First-principles data

formula	symmetry	method	plasma frequency ωp [eV]	root-mean-square Fermi velocity [×10⁵ m/s]	ρ0λ product [×10⁻¹⁶ Ω m²]	minimum unscreened plasma frequency [eV]	plasma frequency along the direction where it is highest [eV]	resistivity–mean free path product along the best axis [×10⁻¹⁶ Ω m²]
HfZn2Ga2	Cmcm	DFT-r2SCAN	5.27	7.83	14.7	3.41	6.32	10.0
SrMg2ZnSi	I4mm	DFT-r2SCAN	4.14	7.02	21.0	3.68	4.35	19.6
La3Pd7B2	R-3m	DFT-r2SCAN	3.25	3.52	17.1	3.03	3.65	14.4
TmNi3Ga2	P6/mmm	DFT-r2SCAN	4.19	4.73	14.6	2.20	6.56	6.40